TASK on r2SCAN geometries gives Ge (Fd-3m) doped with 1.56 at.% substitutional Be (6.8×10²⁰ cm⁻³) (periodic array of neutral dopants, at the undoped r2SCAN lattice, no spin-orbit coupling, conduction band edge taken at L) (remark: not checked against measurements) an energy of the conduction valley at Γ relative to the band edge (undoped host) of -0.077 eV, a change on doping in the energy of the conduction valley at Γ relative to the band edge of 0.065 eV, an energy of the conduction valley at 0.81 of the way from Γ to X relative to the band edge (undoped host) of 0.439 eV and a change on doping in the energy of the conduction valley at 0.81 of the way from Γ to X relative to the band edge of -0.025 eV.